First-principles data

formula & space group & method & mean distance from the Co site to its 6 nearest neighbours [Å] \\
\hline
monoclinic CoVP2S6 & C2 & rVV10 & 2.513 \\
monoclinic CoPd2PtSi4 & Pm & DFT (PBEsol) & 2.347 \\
monoclinic NiCoO2 & C2/m & DFT (PBEsol) & 2.069 \\
monoclinic VCoAsO6 & Cc & DFT (PBEsol) & 2.030 \\
monoclinic TiFeCoO5 & Cm & DFT (PBEsol) & 1.901 \\
monoclinic CoCl2 & C2/m & rVV10 & 2.454 \\